Computed values

Formula & Space group & Method & Crystal density [g/cm³] & E$_{hull}$ (compound itself excluded from the hull) [meV per atom] \\
\hline
LiLuCl4 & P2/c & r2SCAN+D4 & 3.80 & 8 \\